{"formula": "AgIn2AlF6", "sg": "Fm-3m", "xc": "r2SCAN meta-GGA", "heat of formation [eV/atom]": -2.5}
{"formula": "W2VMo", "sg": "Fm-3m", "case": "with the lattice vectors of Nb2VMo", "xc": "TPSS", "density of states within about 0.2 eV of the Fermi energy [states/eV per atom]": 0.476, "Fermi-surface average of vF [10⁵ m/s]": 6.524}
{"formula": "TiTaAuC", "sg": "R3m", "xc": "r2SCAN meta-GGA", "density of states within about 0.2 eV of the Fermi energy [states/eV per atom]": 0.310, "Fermi-surface average of vF [10⁵ m/s]": 3.025, "Drude ħω_p (rms average over x, y and z) [eV]": 2.424, "in-plane Drude plasma frequency [eV]": 2.730, "ħω_p,c [eV]": 1.649, "bulk resistivity × MFP, directional mean [10⁻¹⁶ Ω m²]": 31.29}
{"formula": "Gd3ScO", "sg": "Pm-3m", "case": "+2.4% biaxial strain in the (001) plane", "xc": "LDA+U", "remark": "not the ground state", "V/N [Å³ per atom]": 23}
{"formula": "Ca4AlGa3O10", "sg": "Fmm2", "xc": "HSE06 hybrid DFT", "average distance from Ga to its 4 nearest neighbors [Å]": 1.924}
{"formula": "Ga4NP2Sb", "sg": "P-4m2", "xc": "DFT (PBEsol)", "computed band gap [eV]": 0.0}
{"formula": "AcF2I", "sg": "P-3m1", "xc": "DFT-LDA", "computed band gap [eV]": 4.2}
{"formula": "SrIn2Se4", "sg": "I422", "xc": "r²SCAN+D4", "V/N [Å³ per atom]": 29}